Computed values

Task: estimate the harmonic transition-state theory on rev-vdW-DF2 result for CH3NCH(ads) → CH3N(ads) + CH(ads) on NbSi2(10-12) with Si termination (remark: this method missed its lab check on barriers).
Answer: log10 of the forward rate constant in s⁻¹ (200 °C) 7.0, log10 of the forward rate constant in s⁻¹ (300 °C) 8.2, log10 of the forward rate constant in s⁻¹ (400 °C) 8.9 and log10 of the backward rate constant in s⁻¹ (300 °C, per site at unit coverages) -1.5

Q: What does harmonic transition-state theory on optB88-vdW//rev-vdW-DF2 give for the surface reaction CHCHCHC_ads → CCHCHC_ads + H_ads on single-crystal Mo(110) (remark: the same calculation in rev-vdW-DF2 missed its lab check on barriers)?
A: The log10 of the forward rate constant in s⁻¹ (200 °C) is 7.0, the log10 of the forward rate constant in s⁻¹ (300 °C) is 8.1, the log10 of the forward rate constant in s⁻¹ (400 °C) is 8.9 and the log10 of the backward rate constant in s⁻¹ (300 °C, per site at unit coverages) is 4.6.

Task: estimate the harmonic transition-state theory on r²SCAN+rVV10//rev-vdW-DF2 result for the reaction CH2NH* → CH2* + NH* on Si-terminated tetragonal MoSi2(112) (remark: the same calculation in rev-vdW-DF2 missed its lab check on barriers; the surface itself rearranges).
Answer: log10 of the forward rate constant in s⁻¹ (200 °C) -1.9, log10 of the forward rate constant in s⁻¹ (300 °C) 0.8, log10 of the forward rate constant in s⁻¹ (400 °C) 2.7, log10 of the backward rate constant in s⁻¹ (300 °C, per site at unit coverages) -5.6 and log10 of the reaction probability per collision from the gas (300 °C) -0.3

Q: What does harmonic transition-state theory on optB88-vdW//rev-vdW-DF2 give for CH3C(O)CHCHCHCH* + O* → CH2C(O)CHCHCHCH* + OH* on Rh(111) (remark: the same calculation in rev-vdW-DF2 missed its lab check on barriers; the barrier may be too low, as DFT didn't follow the whole path)?
A: The log10 of the forward rate constant in s⁻¹ (200 °C, per site at unit coverages) is 2.5, the log10 of the forward rate constant in s⁻¹ (300 °C, per site at unit coverages) is 4.3, the log10 of the forward rate constant in s⁻¹ (400 °C, per site at unit coverages) is 5.6 and the log10 of the backward rate constant in s⁻¹ (300 °C, per site at unit coverages) is 4.5.